Simulation summary

| crystal | symmetry | system | functional | remark | result |
|---|---|---|---|---|---|
| silicon carbide | #216 | substitutional B on the Si site at the C core of the Lomer edge dislocation, Burgers vector 1/2⟨110⟩, line along ⟨110⟩, glide plane (001), core structure: 5/7 ring, one defect per 12.3 Å of line | HSE06 on r2SCAN geometries | the same calculation in r2SCAN missed its lab check in Si; the crystal between the cell's cores is strongly sheared | binding energy to the dislocation (positive if they attract, Fermi level at mid-gap, charge 0 at the core and -1 in the bulk) 1.11 eV; binding energy to the dislocation (positive if they attract, charge +1) 2.92 eV; binding energy to the dislocation (positive if they attract, charge 0) 1.83 eV; binding energy to the dislocation (positive if they attract, charge -1) 1.03 eV |
| silicon | #227 | Ge interstitial at the Lomer dislocation, Burgers vector 1/2⟨110⟩, line along ⟨110⟩, glide plane (001), core structure: 5/7 ring, one defect per 15.4 Å of line | r2SCAN | this method missed its lab check; the crystal between the cell's cores is strongly sheared | binding energy to the dislocation (positive if they attract, Fermi level 0.21 eV above the valence band) 2.07 eV; binding energy to the dislocation (positive if they attract, Fermi level 0.54 eV above the valence band) 2.61 eV |